When In on Hf's site in monoclinic HfO2 in P21/c (charge +1, spin 1, about C1 symmetry, nucleus: O with 2 Hf at 2.07 to 2.10 Å and 1 In at 2.08 Å, 2.77 Å from the atom with the most spin) is calculated with HSE06 (remark: a lower, rearranged state exists), the principal ¹⁷O hyperfine value (smallest in size) is -0.60 MHz, the principal ¹⁷O hyperfine value (middle in size) is -6.80 MHz, the principal ¹⁷O hyperfine value (largest in size) is -13.2 MHz and the core-polarization part of the isotropic ¹⁷O hyperfine coupling is 5.08 MHz. We ran HSE06 on a vacancy on the O sublattice (VO) in low quartz (SiO₂) (charge +1, spin 1/2, about C1 symmetry, nucleus: O with 2 Si at 1.61 to 1.62 Å, 1.62 Å from the atom with the most spin, the 2nd highest in isotropic coupling's size of 3 such) (remark: this charge is never the stable one) and found that its principal ¹⁷O hyperfine value (smallest in size) is -80.4 MHz, its principal ¹⁷O hyperfine value (middle in size) is -81.4 MHz, its principal ¹⁷O hyperfine value (largest in size) is -102 MHz and its core-polarization part of the isotropic ¹⁷O hyperfine coupling is 3.77 MHz.